Calculated properties

According to OFR2, neutral antisite vanadium on the chromium sublattice (next to 2 Cr and 6 V) in V3Cr5 [Im-3m] (32-atom cell) has a density of states within about 0.4 eV of the Fermi level of 0.859 states/eV per atom. According to HSE06+D3(BJ), a palladium-for-silicon substitution (site 2 of 2) in silicon diselenide (SiSe2) [P21/c] (1 in 8) (remark: doubtful: this method may have relaxed the cell to another structure than the given one) has a substitution energy of 2.40 eV. According to LDA, titanium trisulfide (TiS3) [P21/m] has a theoretical gap between filled and empty levels of 0.118 eV. According to revTPSS, a titanium-for-hafnium substitution in HfTaAl4 [F-43m] (1 in 4) has a density of states within about 0.4 eV of the Fermi level of 0.477 states/eV per atom. At the PET-OMAD-S (machine-learned potential) level, a neutral Sr vacancy in Sr2Pd4GeBi3 [P-4m2] (30-atom cell, from the pure elements) shows a formation energy of 3.13 eV. At the LDA level, a tungsten-for-copper substitution in stannite-type copper cadmium tin selenide (1 in 8) (remark: doubtful: it includes the strain energy of another functional's geometry) shows a substitution energy of 3.17 eV. At the r2SCAN level, Cs4TlCl5(110) surface [I4] (22.7 Å film) shows an electron affinity of 0.57 eV. At the LDA level, a neutral antimony vacancy (3-fold site) in InSb2Se3 [P-3m1] (48-atom cell, from the pure elements) (remark: doubtful: it includes the strain energy of another functional's geometry) shows a formation energy of 1.77 eV. At the HSE06 level, VMo4(001) surface [C2/m] (10.7 Å film) (remark: doubtful: it includes the strain energy of another functional's geometry) shows a surface energy of 3.48 J/m². At the r2SCAN level, a neutral zirconium vacancy (site 2 of 3) in Zr5S8 [R-3m] (26-atom cell) shows a mean outward shift of the defect site's first shell of neighbours of 0.026 Å and a largest shift of a host atom of 0.077 Å. At the vdW-DF3-opt1 level, Ge3SSe5 [P31m] shows a formation energy of -0.18 eV per atom. According to vdW-DF-C09, RuIr2Si2(0001) surface [P-3m1] (10.2 Å film) has a work function of 4.62 eV. At the rMS-RPBEl level, a neutral strontium vacancy in SrAgVO4 [P21/m] (28-atom cell, from the pure elements) (remark: doubtful: it includes the strain energy of another functional's geometry) shows a formation energy of 7.05 eV. At the r²SCAN+rVV10 level, SiSbTe3 [R-3] shows a hole mass (harmonic mean over directions) of 0.679 m_e. At the BEEF-vdW level, a neutral H interstitial in NaBe4As3 [P4/mmm] (64-atom cell, from the pure elements) (remark: doubtful: it includes the strain energy of another functional's geometry) shows a formation energy of 2.44 eV. At the PBEsol level, TiWMoAl [F-43m] shows a density of states within about 0.2 eV of the Fermi level of 1.107 states/eV per atom, a mean Fermi velocity of 2.508 10⁵ m/s, a shear modulus (Hill average) of 43.28 GPa, a Young's modulus (Hill average) of 121.3 GPa, an elastic constant C11 of 219.2 GPa and an elastic constant C12 of 197.8 GPa.